Calculated properties

reaction of adsorbed CH with adsorbed O to form adsorbed OH and adsorbed C on Mo(111) by optB88-vdW//rev-vdW-DF2 (remark: the same calculation in rev-vdW-DF2 missed its lab check) => E$_{act}$ vs. separately adsorbed reactants 0.90 eV
step in which adsorbed CH3CNC and adsorbed O react to give adsorbed CH2CNC and adsorbed OH on Ru(0001) by rev-vdW-DF2 (remark: this method missed its lab check) => E$_{act}$ vs. separately adsorbed reactants 1.38 eV
step in which adsorbed IrCl3 and adsorbed Si react to give adsorbed IrCl2 and adsorbed SiCl on Ir(111) by optB88-vdW//rev-vdW-DF2 (remark: the same calculation in rev-vdW-DF2 missed its lab check; the barrier may be too low, as DFT didn't follow the whole path; a lower minimum lies just before the saddle) => E$_{act}$ vs. separately adsorbed reactants 0.06 eV
reaction Rh(EtCp)(chd)* + O* → Rh(chd)* + cyclo[C(CH2CH3)(O)CHCHCHCH]* on Rh(211), chd: 1,3-cyclohexadiene by optB88-vdW//rev-vdW-DF2 (remark: the same calculation in rev-vdW-DF2 missed its lab check; a much lower path may exist; only an estimate, as no saddle converged) => E$_{act}$ vs. separately adsorbed reactants 2.44 eV